* B2 AuCd: SevenNet-l3i5 (machine-learned potential) single-crystal elastic constant C11 78.20 GPa, single-crystal elastic constant C12 90.79 GPa, single-crystal elastic constant C44 11.48 GPa; vs experiment: C11 = 90.3 GPa (bcc, ordered, single crystal), C12 = 82.9 GPa (bcc, ordered, single crystal), C44 = 43.9 GPa (bcc, ordered, single crystal)